Calculated properties

We ran r2SCAN+rVV10 on the etch reaction HfO2(s) + 4 CH3SH(g) → Hf(SCH3)4(g) + 2 H2O(g) of crystalline HfO2 (P21/c) and found that its ΔE_rxn per atom removed (overall reaction) is 3.64 eV. When the reaction Ru(tmm)(CO)3 → Ru(tmm)(CO)2* + CO* (Ru(tmm)(CO)3 = tricarbonyl(trimethylenemethane)ruthenium) at a full inhibitor layer of HCOOH (bound by HCOOH → CHO2* + ½ H2; 7.6 per nm²) on bare Ru(0001) (1.57 nm² cell, gas at 10 Pa) is calculated with transition-state theory on rev-vdW-DF2//r2SCAN+rVV10 (remark: not checked against measurements; the inhibitors move aside, over an unknown barrier; with estimated vibrations), the base-10 logarithm of the per-site net rate in s⁻¹ at 150 °C, assuming no competing reactions is -23.0, the base-10 logarithm of the per-site net rate in s⁻¹ at 250 °C, assuming no competing reactions is -18.9 and the base-10 logarithm of the per-site net rate in s⁻¹ at 350 °C, assuming no competing reactions is -16.3. We ran RPBE ΔSCF on r2SCAN+rVV10 geometries on a Cl atom (bonded to 3 Mo of the surface; one of 2 alike) of the adsorbed product of the step SiH2Cl* → SiH2* + Cl* (earlier: SiH2Cl2 dissociates at its bond to Cl) on adsorbate-free Mo(110) (areal coverage of 0.89 per square nanometer) (remark: not checked against measurements; the product may have lower forms) and found that its Cl 2p3/2 binding energy shift relative to Cl bonded to Si in gas-phase SiH2Cl2 (work function of the adsorbate-free surface added) is -2.55 eV. We ran rev-vdW-DF2//r2SCAN+rVV10 on the reaction Al* + 3 F* + 2 C2H6(g) → Al vacancy + AlF(C2H5)2(g) + 2 HF(g) at a top Al atom (originally bonded to 3 O and 3 F) on fluorinated α-Al2O3(0001), with 15.3 F per nm² (1.37 nm² cell) (remark: r2SCAN+rVV10 missed its lab check on which materials etch) and found that its ΔE_rxn per atom removed (overall reaction) is 7.82 eV. When the COOH* → CO2* + H* step on the Si-terminated PtSi(011) slab (axes b < a < c) is calculated with rev-vdW-DF2 (remark: not checked against measurements), the energy of reaction with all species adsorbed separately is -0.55 eV. When Ge (Fd-3m) (relaxed [100] tensile loading at a fixed hydrostatic pressure of −2 GPa, stress and strain measured from equilibrium at that pressure) is calculated with DFT (r2SCAN), the tensile Cauchy stress σ at a strain of 1% is 0.96 GPa, the tensile Cauchy stress σ at a strain of 2.5% is 2.46 GPa, the tensile Cauchy stress σ at a strain of 5% is 4.92 GPa, the tensile Cauchy stress σ at a strain of 7.5% is 7.16 GPa, the tensile Cauchy stress σ at a strain of 10% is 9.35 GPa and the tensile Cauchy stress σ at a strain of 12.5% is 11.2 GPa. When the fragmentation of gaseous GeH(CF3) into GeH and CF3⁻ upon electron capture is calculated with ωB97M-V//ωB97X-D3(BJ) (remark: not checked against measurements), the thermochemical reaction threshold ΔE(0 K) is 0.90 eV. When subsurface interstitial H under the Ru/Si-terminated CsCl-type RuSi(110) surface (H coverage 9.6 atoms/nm² (7 per cell), most weakly bound atom at its most stable site 2.15–4.3 Å below the surface, the rest staying adsorbed) is calculated with BEEF-vdW on rescaled rev-vdW-DF2 geometries (remark: the same calculation in rev-vdW-DF2 missed its lab check on pure metals), the energy referenced to hydrogen adsorbed on the surface is 1.65 eV. When cleavage through a sheet of Mg on Rh sites in the (111) plane of Rh (Fm-3m) (magnesium sheet concentration 4.0/nm², equivalent to 1 in every 4 primitive planar cells, neutral supercell, split at an interlayer distance of 2.19 Å) is calculated with DFT (r2SCAN) (remark: not checked against measurements), the relaxed cleavage energy (sum over both faces) is 4.29 J/m^2. When Al on Ti's site in a stack of monoclinic ZrO2(010) between TiN(001) electrodes (in the electrode's outer plane at interface 1, at a site bonded to 5 N + 1 O, 9.2×10¹³ per cm²) is calculated with DFT (r2SCAN) (remark: one site in one model; not checked against measurements), the defect formation energy with E_F at the electrode's Fermi level, referenced to bulk fcc Al and hcp Ti is 1.47 eV. We ran DD-RSH-CAM on H on N's site in alpha-Si3N4 (P31c) (on the 2a site with 3 Si neighbours at a mean 1.73 Å) and found that its shortest H–Si bond length, q = -2 is 1.52 Å, its off-center distance of the H dopant, charge state -2 is 1.15 Å, its shortest H–Si bond length, q = -4 is 1.50 Å and its off-center distance of the H dopant, charge state -4 is 1.44 Å. When a Ga atom (neighbours O at 1.84, 1.85, 1.88 and 1.95 Å; nearest metal Zn at 2.81 Å; 2.1 Å from the defect) at an O vacancy holding one H (charge 0; as H on metal; the missing O was bonded to 3 Ga; nearest metals Ga at 1.7 Å, Ga at 1.9 Å, Ga at 2.1 Å, Zn at 2.6 Å and Zn at 3.4 Å) in amorphous Ga-Zn mixed oxide with a molar Ga-to-Zn ratio of 1:2 is calculated with LAK on r2SCAN geometries (remark: not checked against measurements; a learned potential made the glass; it may ionize in a larger cell; the isotropic part lacks core polarization; this form is never the stable one in HSE06), the isotropic component of the ⁶⁹Ga hyperfine coupling tensor is 175 MHz, the ⁶⁹Ga principal hyperfine coupling (smallest in magnitude) is 159 MHz, the principal value of A(⁶⁹Ga) with the second-largest magnitude is 160 MHz and the gallium-69 principal hyperfine parameter A of largest magnitude is 205 MHz.